At the r²SCAN level, diffusion of the Ti self-interstitial along the (113) twin boundary in C54 TiSi2 (lattice parameters labelled so that a < b < c) (remark: not checked against measurements) shows a defect segregation energy, E_seg, from the TiSi2 bulk to the boundary (negative for attraction) of -3.15 eV.